## RaCuP2O7 in P-1
r2SCAN meta-GGA results
net spin moment: 0.00 μ_B/atom

## iron niobium telluride FeNbTe2 in #14
r²SCAN+rVV10 results
net spin moment: 0.50 μ_B/atom

## Y4CuIn in C2/c
r2SCAN meta-GGA results
net spin moment: 0.09 μ_B/atom

## francium nickel fluoride Fr2NiF5 in #123
r²SCAN+U results
net spin moment: 0.00 μ_B/atom

## cesium cobalt bromide Cs3CoBr5 in #140
r²SCAN+U+rVV10 results
net spin moment: 0.33 μ_B/atom

## lanthanum manganese boride LaMnB4 in #55
r2SCAN meta-GGA results
net spin moment: 0.00 μ_B/atom

## Rb3U3Ge2O13 in P-62c
r²SCAN+U results
net spin moment: 0.00 μ_B/atom

## Ni in #166
r2SCAN meta-GGA results
net spin moment: 0.73 μ_B/atom
expt.: Ni (Fm-3m): saturation moment per atom 0.6 μB (bulk value)

## intermetallic Ti5ZnAl4 in #123
r2SCAN meta-GGA results
net spin moment: 0.20 μ_B/atom

## Na2CrTi2Te6 in P-1
r²SCAN+rVV10 results
net spin moment: 0.36 μ_B/atom

## rubidium barium uranium selenide RbBaUSe4 in #107
r²SCAN+rVV10 results
net spin moment: 0.00 μ_B/atom

## potassium nickel titanium sulfide KNiTiS3 in #11
r2SCAN meta-GGA results
net spin moment: 0.00 μ_B/atom

## intermetallic YVPd6 in #123
r2SCAN meta-GGA results
net spin moment: 0.00 μ_B/atom

## CoNb4Se8 in P63/mmc
r2SCAN meta-GGA results
net spin moment: 0.00 μ_B/atom

## mercury cobalt oxide Hg2Co3O8 in #2
r²SCAN+U results
net spin moment: 0.08 μ_B/atom

## rubidium neptunium oxide Rb2NpO4 in #139
r²SCAN+U results
net spin moment: 0.00 μ_B/atom

## CoSnTeO6 in #163
r²SCAN+U results
net spin moment: 0.00 μ_B/atom

## silver iron bromide Ag3FeBr6 in #4
r²SCAN+U+rVV10 results
net spin moment: 0.00 μ_B/atom

## Ac2CuMnO6 in C2/m
r²SCAN+U results
net spin moment: 0.00 μ_B/atom

## intermetallic Ti6PtGa in #200
r2SCAN meta-GGA results
net spin moment: 0.08 μ_B/atom

## CaMn2O2(PO4)2 in #70
r²SCAN+U results
net spin moment: 0.00 μ_B/atom

## Sc3MgN in Cm
r2SCAN meta-GGA results
net spin moment: 0.14 μ_B/atom

## radium americium molybdenum oxide Ra2AmMoO6 in #69
r²SCAN+U results
net spin moment: 0.00 μ_B/atom

## radium scandium osmium oxide Ra2ScOsO6 in #225
r2SCAN meta-GGA results
net spin moment: 0.00 μ_B/atom